compound & symmetry & theory & calculated band gap [eV] \\
\hline
ZnIn6Al2GeN10 & P1 & r²SCAN & 1.03 \\